H/Si(100)-(2×1) (1 H per dimer atom) vs a-HfO2 (OH density 6.7 nm⁻²), initial uptake of tetrakis(dimethylamido)hafnium after the inhibitor butylphosphonic acid (100 Pa; a layer with a one-molecule gap in each cell wherever it stays), precursor partial pressure 10 Pa / transition-state theory on optB88-vdW//r2SCAN+rVV10 (no better than guessing on published processes) (remark: r2SCAN+rVV10 missed its lab check on sticking probabilities; first steps on ideal surfaces, not a film's selectivity; one patch of a glass that a learned potential made; the limits are for a further step that takes 1 s or no time; this approach missed its lab check on selectivity; uptake on HfO2 may be too high) / lower-limit uptake-rate ratio of hydrogen-passivated silicon to HfO2 at 350 °C (log10 scale): -13.7 / log10 uptake rate ratio (H-terminated Si/HfO2, 350 °C, upper bound): -12.1